Simulation summary

At the PBE+U level, rhombohedral Co2Fe3AlO8 (R3m, No. 160) shows a heat of formation of -1.79 eV/atom.
At the r²SCAN level, orthorhombic UNb2O8 (Cmm2, No. 35) shows a magnetic moment per atom of 0.00 μB per atom.
According to HSE, monoclinic Mg(OH)2·H2O (C2, No. 5) has a calculated smallest direct band-gap energy E_g,dir of 5.28 eV.
According to r²SCAN, NaTe3 (P-3c1) has a magnetic moment per atom of 0.00 μB per atom.
According to r²SCAN, L12 LaPd3 (Pm-3m) has a density of 10.26 g cm⁻³, a ΔE vs. competing phases of -59 meV/atom, a cohesive energy of the solid of 4.88 eV/atom and a total DOS at the Fermi energy of 0.23 per eV per atom.
According to r2SCAN+U, Rb3NiF5 (P4/mmm) has a V/N of 17.8 Å³ per atom.
At the r2SCAN+U level, tetragonal CuCo2O4 (I4_1/amd, No. 141) (remark: the magnetic order is undecided) shows a maximum local magnetic moment of 0.62 μ_B, a magnetization of 0.00 T and an energy of the lowest non-ferromagnetic order relative to the ferromagnetic state of 0.0 meV per magnetic atom.
At the r²SCAN level, cubic Ca7Mg (Im-3m, No. 229) shows a magnetic moment per atom of 0.00 μB per atom.
According to r2SCAN+rVV10, Rb2Ag2GeS4 (Fddd) has a magnetic moment per atom of 0.00 μB per atom.
At the GGA-PBE level, orthorhombic TiCoSi (Pnma, No. 62) shows a density of 5.73 g cm⁻³, a ΔE vs. competing phases of -73 meV/atom, a cohesive energy of the solid of 5.77 eV/atom and a total DOS at the Fermi energy of 0.92 per eV per atom.
At the HSE level, hexagonal CsRuO3 (P6_3/mmc, No. 194) shows a heat of formation of -1.21 eV/atom.
At the r2SCAN+U level, monoclinic CoMnF4 (P2/m, No. 10) shows a heat of formation of -2.62 eV/atom.
At the r²SCAN level, Mn2NiCuAs2 (P-62m) shows a magnetic moment per atom of 0.00 μB per atom.
According to r²SCAN, cubic K2GdReH6 (Fm-3m, No. 225) has a shear modulus G of 37 GPa and a Young's modulus E of 92 GPa.
Measurements on FeAlO(PO4) (monoclinic) find a density of 3.14 g/cm³ (calculated from X-ray cell). At the r2SCAN+U level, monoclinic FeAlO(PO4) (P2_1/c, No. 14) shows a density of 3.14 g cm⁻³ and a ΔE vs. competing phases of -4 meV/atom.
At the r²SCAN level, CsNaZrF6 (Cmc21) shows a ΔE vs. competing phases of 17 meV/atom.